Task: estimate the LDA result for Mo2SSe2Te [P3m1] (+0.5% biaxial strain in the (0001) plane).
Answer: calculated band gap Eg 0.47 eV

Q: What does PET-MAD-S 1.6 (machine-learned potential) give for O₇ScSi₂Y [C2, no. 5] (+1.2% biaxial strain in the (001) plane)?
A: The cell volume per atom is 12.3 Å^3/atom.

Task: estimate the PBE result for Co₃Mo₃Ta₂ [Amm2, no. 38].
Answer: cell parameter a 4.384 Å, lattice constant b 5.217 Å, lattice parameter c 10.18 Å, calculated density 11.79 g/cc, avg. NN distance rNN 2.582 Å and shortest Co–neighbor distance in the first coordination shell 2.576 Å

Task: estimate the PBEsol result for hexagonal gallium(III) nitride (-0.5% biaxial strain in the (0001) plane).
Answer: cell parameter a 3.166 Å, lattice parameter c 5.196 Å, calculated density 6.167 g/cc, avg. NN distance rNN 1.939 Å, shortest Ga–neighbor distance in the first coordination shell 1.939 Å and maximum first-shell bond length around gallium 1.950 Å
Experiment gives GaN (wurtzite, P63mc) a = 3.189, c = 5.186 Å (single crystal, 5e+19 carriers per cm³, 298 K, high-pressure grown platelets). Experiment gives unstrained GaN (hexagonal, P63mc) a density of 6.1 g/cm³ (293 K).

Task: estimate the r2SCAN result for K2NiF4-type C2S (-1% biaxial strain in the (110) plane).
Answer: effective mass of electrons 0.62 m_e

Task: estimate the HSE06 result for Ge₄Si₃Sn [Amm2, no. 38].
Answer: calculated band gap Eg 0.62 eV

Task: estimate the SevenNet-0 (machine-learned potential) result for C₂SiTi [P3m1, no. 156].
Answer: elastic constant C44 28.31 GPa, Voigt-Reuss-Hill Poisson ratio ν_VRH 0.390, longitudinal wave speed cL in a polycrystal 8.967 km s⁻¹, vt (polycrystal) 3.808 km s⁻¹ and Debye temperature derived from elastic moduli 564.6 K

Q: What does PET-OMat-S (machine-learned potential) give for GaIn₃N₄ [Pm, no. 6]?
A: The Voigt–Reuss–Hill shear modulus is 63.11 GPa, the Young's modulus E in the Hill approximation is 162.5 GPa, the Voigt-Reuss-Hill Poisson ratio ν_VRH is 0.287, the Vickers hardness HV from an empirical formula is 9.529 GPa, the longitudinal wave speed cL in a polycrystal is 5.690 km s⁻¹ and the vt (polycrystal) is 3.107 km s⁻¹.

Q: What does PBE give for Ga₂IN [P3m1, no. 156]?
A: The density of electronic states g(E) within roughly 0.4 eV on either side of the Fermi level is 0.301 states/eV per atom.

Q: What does PET-MAD-S 1.6 (machine-learned potential) give for Mo₂NbZr [P2/m, no. 10]?
A: The incompressibility is 146 GPa.

Q: What does PBE give for CoMnNiPd [Pmmm, no. 47]?
A: The magnetic moment is 1.54 μB/atom.

Q: What does PBE give for CCrNZr [R3m, no. 160] (remark: not the ground state; doubtful: it includes the strain energy of another functional's geometry)?
A: The formation energy from the elements is -0.70 eV per atom.